Simulation summary

Calculations on LaNi2Si3 (I4/mmm, no. 139) with r2SCAN meta-GGA yield a mean Bader basin volume (La) of 19.6 Å³, a mean Bader basin volume (Ni) of 14.4 Å³ and a mean Bader basin volume (Si) of 16.5 Å³.

Calculations on ZrVB2 (Amm2, no. 38) with r2SCAN meta-GGA yield a mean Bader basin volume (Zr) of 13.0 Å³, a mean Bader basin volume (V) of 11.2 Å³ and a mean Bader basin volume (B) of 10.7 Å³.

Calculations on C17H16O4 (P1) with r2SCAN+rVV10 yield a mean Bader basin volume (C) of 9.3 Å³, a mean Bader basin volume (H) of 6.4 Å³ and a mean Bader basin volume (O) of 14.4 Å³.

Calculations on TaCuGaAl (Pmmm, no. 47) with r2SCAN meta-GGA yield a mean Bader basin volume (Ta) of 17.6 Å³, a mean Bader basin volume (Cu) of 14.6 Å³, a mean Bader basin volume (Ga) of 16.1 Å³ and a mean Bader basin volume (Al) of 10.0 Å³.

Calculations on Fe3Co5 (Im-3m, no. 229) with r2SCAN meta-GGA yield a mean Bader basin volume (Fe) of 10.8 Å³ and a mean Bader basin volume (Co) of 11.6 Å³.

With r2SCAN meta-GGA, we obtain for Ti2Be17 (R-3m, no. 166) a mean Bader basin volume (Ti) of 10.6 Å³ and a mean Bader basin volume (Be) of 4.2 Å³.

Calculations on SrRh4P2 (P4_2/mnm, no. 136) with r2SCAN meta-GGA yield a mean Bader basin volume (Sr) of 15.6 Å³, a mean Bader basin volume (Rh) of 15.9 Å³ and a mean Bader basin volume (P) of 14.9 Å³.

With r2SCAN+rVV10, we obtain for Fr6I5Br (C2/m, no. 12) a mean Bader basin volume (Fr) of 47.6 Å³, a mean Bader basin volume (I) of 63.5 Å³ and a mean Bader basin volume (Br) of 50.5 Å³.